Calculated properties

When lead on the aluminum site in Al2Ga8Zn (space group Cmmm, #65) (1 out of 6) is calculated with r2SCAN meta-GGA (remark: doubtful: the cells may differ in a second way, such as a distortion that only some of them made, so their differences needn't come from the stated change), the density of states within about 0.4 eV of the Fermi level is 0.337 states/eV per atom.